We ran CCSD(T)//ωB97X-D3(BJ) on gaseous Mo(NtBu)Cl (name: (tert-butylimido)chloromolybdenum) (remark: not checked against measurements; spin-contaminated) and found that its vertical ionization energy is 7.94 eV.